With vdW-DF3-opt2, we obtain for Nb4AuAlC2 (P-6m2) (remark: doubtful: it includes the strain energy of another functional's geometry) a formation enthalpy of -0.5 eV atom⁻¹.

With DFT (PBEsol), we obtain for IrCo2GeSi2 (P4mm) a formation enthalpy of -0.4 eV atom⁻¹.

Calculations on CuIn4AlTe8 (P-42m) with HSE06 hybrid DFT yield a formation enthalpy of -0.5 eV atom⁻¹.

With optB88-vdW, we obtain for RuPtAl2 (P4/mmm) a formation enthalpy of -0.9 eV atom⁻¹.